First-principles data

a-SiO2 terminated by OH at an areal density of 4.1 nm⁻², band of the Si-O stretch of O bonded to Hf and Si (the lower in wavenumber of 2 such; one mode per cell) at the reacting site after the step (O)2Hf(NEtMe)2* + H2O → (O)2Hf(NEtMe)(OH)* + HNEtMe (earlier: Hf(NEtMe)4 binds at O-H and loses NEtMe as HNEtMe, then the grafted group loses NEtMe as HNEtMe to another O-H), 1.5 nm² cell; PBEsol (remark: not checked against measurements; one small patch, and a learned potential made the glass; the product may have lower forms; rough, from few k-points); infrared intensity (per cell, summed over both in-plane directions): 1200 km/mol